formula  space group  method  states at the Fermi level [per eV per atom]
In<sub>2</sub>Po<sub>3</sub>  #44  r²SCAN+rVV10  0.015
La<sub>6</sub>AsP<sub>2</sub>Se<sub>3</sub>  #12  r²SCAN+rVV10  0.39
In<sub>4</sub>Ag<sub>5</sub>  #2  r²SCAN  0.32
Co<sub>2</sub>Zr<sub>2</sub>Si  #65  r²SCAN  0.75
Au<sub>2</sub>Pd<sub>15</sub>La<sub>2</sub>  #166  r²SCAN  1.04
Zr5Pb3S  P63/mcm  r²SCAN  0.43
Co<sub>2</sub>Gd<sub>2</sub>I  #187  r²SCAN  1.01
Al<sub>2</sub>Zn<sub>9</sub>Sr<sub>3</sub>  #71  r²SCAN  0.38
TaVGeC  P63mc  r²SCAN  0.38
La6Zn5Bi  Cmmm  r²SCAN  0.70
Hf<sub>3</sub>N  #182  r²SCAN  0.24
CdNi<sub>4</sub>Th  #216  r²SCAN  0.40
MgPtSi  Pnma  r²SCAN  0.28
gamma-brass In<sub>4</sub>Ag<sub>9</sub>  -  r²SCAN  0.16
AuV<sub>6</sub>As  #200  r²SCAN  0.52
FeCoS<sub>4</sub>  #10  r²SCAN  0.19
211 MAX phase AlNb<sub>2</sub>C  -  r²SCAN  0.39
TaRh2Pt3  Fddd  r²SCAN  0.84
In<sub>2</sub>Ag<sub>3</sub>Ca  #194  r²SCAN  0.43
In<sub>2</sub>Au<sub>3</sub>Ge  #36  r²SCAN  0.37
TaRu2Be  Fm-3m  r²SCAN  0.76
GaMn  #141  r²SCAN  0.30
Pd<sub>5</sub>Ca<sub>2</sub>P<sub>2</sub>  #123  r²SCAN  0.24
Ga<sub>3</sub>Zr<sub>5</sub>Sc  #193  r²SCAN  0.77